First-principles data

formula; space group; case; functional; result
Au2Ni2Pd2InGe; P3m1; at 3 GPa; DFT-PBEsol; "a-axis lattice constant 2.876 Å; unit-cell parameter c 33.42 Å; calculated density 12.64 g/cm³; mean nearest-neighbour (NN) spacing 2.570 Å; shortest Pd nearest-neighbour distance 2.572 Å; longest Pd–X distance (X = first-shell neighbor) 2.876 Å"
AgLiZnS2; I-4m2; -; DFT-PBEsol; "a-axis lattice constant 3.722 Å; unit-cell parameter c 12.15 Å; calculated density 4.822 g/cm³; mean nearest-neighbour (NN) spacing 2.498 Å"
Lu4PdGe8; Pmm2; at 5 GPa; DFT-PBEsol; "a-axis lattice constant 3.838 Å; lattice parameter b 3.906 Å; unit-cell parameter c 15.70 Å; calculated density 9.790 g/cm³; mean nearest-neighbour (NN) spacing 2.634 Å"
Ag5CuSn2; Pmm2; +1.5% biaxial strain in the (001) plane; DFT-PBEsol; "a-axis lattice constant 4.782 Å; lattice parameter b 5.910 Å; unit-cell parameter c 5.018 Å; calculated density 9.839 g/cm³; mean nearest-neighbour (NN) spacing 2.862 Å; shortest Ag nearest-neighbour distance 2.852 Å"